{"formula": "stibnite Sb2S3", "sg": "Pnma", "case": "interstitial Pt", "xc": "r2SCAN+rVV10 with HSE06 band edges", "remark": "a lower state may be missing; spin-orbit coupling matters here, and is left out; less sure for a partly filled d or f shell", "E(0/+4) - E_VBM [eV]": 0.66, "E_CBM - E(0/+4) [eV]": 1.16, "E(-2/0) - E_VBM [eV]": 1.18, "E_CBM - E(-2/0) [eV]": 0.65}
{"formula": "bond-breaking step that turns adsorbed Hf(NH)Br4 into adsorbed Hf(NH)Br3 plus bromine adatom on Hf/N-terminated HfN(100)", "xc": "RPBE//rev-vdW-DF2", "remark": "this method puts whole depositions too far uphill", "ΔE_r (each adsorbed species calculated separately) [eV]": -0.61}
{"formula": "Nb3Al", "sg": "Pm-3n", "case": "free-standing 0.64 nm thick (111) film, 9 atomic layers, both faces Al-terminated", "xc": "r2SCAN", "Fermi-level DOS per atom [states/(eV atom)]": 0.856}
{"formula": "an N vacancy with added O near the interface of Si3N4 on the polar faces of GaN", "case": "3.9 Å into the GaN from interface 1, the Ga face, (0001), of GaN against Si3N4", "xc": "HISS", "remark": "one site in one model; not checked against measurements", "defect passivation energy with a reservoir of O2 molecules and a mid-gap Fermi level in GaN (negative for an exothermic reaction) [eV]": -5.56, "passivation reaction energy (negative if exothermic) from H2O, releasing H2 (Fermi level at mid-gap of GaN) [eV]": -2.80}
{"formula": "GaP (gallium monophosphide)", "sg": "F-43m", "case": "substitutional In on the Ga site at a perfect screw dislocation, Burgers vector 1/2⟨110⟩, line along ⟨110⟩, core structure: glide set, reconstructed with a double period, one defect per 15.4 Å of line", "xc": "r2SCAN", "remark": "this method missed its lab check in Si", "binding energy to the dislocation in charge state 0 (positive = attractive) [eV]": 0.33}
{"formula": "a-In-Ga-O (cation ratio In:Ga = 2:1)", "case": "Ga atom (with a share of the trapped electrons; neighbours O at 1.90, 1.92 and 1.92 Å; nearest metal Ga at 2.60 Å; 2.77 Å from the defect) at an O vacancy holding one H (charge -1; as H on metal; the missing O was bonded to 1 In and 2 Ga; nearest metals Ga at 1.8 Å, Ga at 2.0 Å, In at 2.4 Å, Ga at 2.8 Å and In at 3.1 Å)", "xc": "r2SCAN ΔSCF", "remark": "not checked against measurements; a learned potential made the glass; it may ionize in a larger cell; metals trap two of the electrons, and in HSE06 such forms are almost never as stable as charge +1; without the cell's charged background, about 0.2 eV higher per unit of positive charge", "Ga 2p core-level binding energy shift relative to the Ga average in the defect-free film [eV]": -0.50}
{"formula": "hydroxyl-covered α-Al2O3(0001) bearing 5.1 bridging and 5.1 terminal OH per nm²", "case": "surface Al atom (bonded to 4 O, and to O of the adsorbate; 1.5 Å below the adsorbate-free surface's top heavy atom) beside intact adsorbed acetylacetone (enol), at a coverage of 0.73/nm²", "xc": "r2SCAN ΔSCF on r2SCAN+rVV10 geometries", "remark": "a bond of the surface opens", "Al 2p3/2 binding energy shift relative to the substrate peak [eV]": 0.45, "initial-state component of the Al 2p3/2 binding energy shift with respect to the substrate line [eV]": 0.15, "final-state (screening) contribution to the Al 2p3/2 binding energy shift from the substrate line [eV]": 0.30}
{"formula": "the reaction MoO2F2* → MoOF2* + O* on Mo(110) precovered with 10.7 CO per nm²", "case": "1.12 nm² cell", "xc": "harmonic transition-state theory on RPBE//rev-vdW-DF2", "remark": "the layer rearranges into a higher form than its reference, and a lower one may exist; may be too fast, as any rise to the separated fragments isn't counted; the reactant is unbound in this method, so this means little", "log10 of the forward rate constant in s⁻¹ at 200 °C": 1.2, "log10 of the forward rate constant in s⁻¹ at 300 °C": 3.1, "log10 of the forward rate constant in s⁻¹ at 400 °C": 4.5}
{"formula": "amorphous In-Ga oxide (In:Ga = 1:5)", "case": "Ga atom (neighbours O at 1.87, 1.87, 2.07 and 2.12 Å; nearest metal Ga at 2.97 Å; 3.71 Å from the defect) with the most spin in its sphere at an O vacancy holding one H (charge 0; as H on metal; the missing O was bonded to 1 In and 2 Ga; nearest metals Ga at 1.8 Å, Ga at 2.2 Å, In at 2.2 Å, Ga at 2.9 Å and Ga at 3.3 Å)", "xc": "HSE06 on r2SCAN geometries", "remark": "not checked against measurements; a learned potential made the glass; it may ionize in a larger cell; this method's Ga and In couplings were 30 to 70% too small in two measured radicals; the isotropic part lacks core polarization; this form is never the stable one in HSE06", "Fermi contact term of the ⁶⁹Ga nucleus [MHz]": 3017, "smallest-magnitude principal component of the ⁶⁹Ga HFC tensor [MHz]": 2945, "intermediate-magnitude principal value of the ⁶⁹Ga hyperfine tensor [MHz]": 2949, "principal ⁶⁹Ga HFCC (largest in magnitude) [MHz]": 3158}
{"formula": "amorphous In-Ga-Zn-O (In:Ga:Zn = 1:4:1)", "case": "O atom (bonded to 3 Ga; 3.08 Å from the defect) at interstitial H (charge -1; as H on metal; nearest metals Zn at 1.6 Å, Ga at 1.8 Å, Ga at 2.4 Å, Ga at 2.8 Å and Ga at 2.9 Å)", "xc": "r2SCAN", "remark": "not checked against measurements; a learned potential made the glass; usually not the lowest form at this charge; includes a lasting rearrangement of the glass; without the cell's charged background, about 0.2 eV higher per unit of positive charge; with the core hole its sign may differ", "O 1s BE shift (initial state only) vs. mean O BE of the defect-free film [eV]": 0.29, "change in the atom's initial-state O 1s binding energy on introducing the defect [eV]": 0.30}
{"formula": "a-In-Zn-O (cation ratio In:Zn = 5:1)", "case": "O atom (bonded to 3 In and 1 Zn; 3.99 Å from the defect) at interstitial H (charge -1; as H on metal; nearest metals In at 1.9 Å, In at 1.9 Å, In at 3.2 Å, In at 3.2 Å and In at 3.5 Å)", "xc": "LAK on r2SCAN geometries", "remark": "such values missed their lab check; a learned potential made the glass; usually not the lowest form at this charge; includes a lasting rearrangement of the glass; the sign means little, as η is near 1", "¹⁷O quadrupolar coupling constant C_Q [MHz]": -0.98}
{"formula": "amorphous GeSe2", "case": "one Xe atom, at one cell's bottleneck, centred 2.17 Å from the nearest atom of the undisturbed glass, closest contact Xe to Se 3.50 Å", "xc": "r2SCAN+rVV10", "remark": "not checked against measurements; a learned potential made the glass; the top is approximate, as no saddle converged", "permeation barrier (highest point on the lowest-barrier path through the glass, relative to the free gas) [eV]": 0.94, "migration barrier from the lowest-energy site to the highest saddle point on the most favorable path through the glass [eV]": 1.24, "zero-point energy correction to the permeation barrier [eV]": 0.01}